First-principles data

According to B3LYP-D4/C-PCM with 12 explicit outer waters, [Ti(C₆H₄O₂)(OH)₂(H₂O)₂](aq) (octahedral, singlet, ligand bound by 2 phenolic O; ligand, in any protonation state: catecholate) has a mean bond length from Ti to the ligand's phenolic O of 1.970 Å, a mean bond length ⟨Ti–OH⟩ of 1.841 Å, an average titanium–water bond length of 2.185 Å, a H-bond count with outer waters (solute as donor) of 6 and a total number of HBs accepted from the outer solvating waters of 5.